HfWSe2Te2 in #10 | PBEsol (remark: doubtful: it relaxed to a cell whose proportions differ from the given one's by over 8%) | ΔEf: -0.51 eV/atom
MgZn3S4 in #156, uniaxial strain ε = -3.6% along [0001] | PBEsol | volume per atom: 19.7 A^3/atom